We ran DFT (PBEsol) on orthorhombic germanium monosulfide (Pnma) (carriers: electrons, per-atom: 0.05) and found that its superconducting temperature with 0.05 electrons per atom is 5.2 K, its superconducting temperature by anisotropic theory with 0.05 electrons per atom is 5.5 K, its electron-phonon coupling λ with 0.05 electrons per atom is 0.78 and its logarithmic mean energy of the phonons that couple with 0.05 electrons per atom is 10.8 meV.